Compound	System	Functional	Remark	Mo 3d5/2 binding energy (referenced to the Fermi level, calibrated to one measured line) [eV]	Mo 3d5/2 binding energy shift relative to the substrate peak [eV]
bare Mo(110) slab	Mo atom (in Cl2Mo; bonded to 2 Cl, and to 4 Mo of the surface) of the adsorbed product of the step MoCl3* → MoCl2* + Cl* (earlier: MoCl5 dissociates at its bond to Cl, then the fragment gives Cl to the face), adsorbate coverage of 0.89 per nm²	PBEsol ΔSCF on r2SCAN+rVV10 geometries	its lab check passed, but had no case like this; the product may have lower forms; less sure for a transition metal in a compound	227.41	-0.48